Crystal	Space group	Case	Method	Result
ordered Mg0.5Hg0.5Se	#8	V_Hg, 2a site, fractional coordinates 0.75, 0, 0.24, growth limit where the defect forms most readily	r²SCAN+rVV10 with HSE06 band edges	energy of defect formation with the Fermi level at the gap centre 1.58 eV
Sc3Ru2Sn (101) surface	#123	Ru-terminated, with Sc beneath	r2SCAN	electron work function 3.6 eV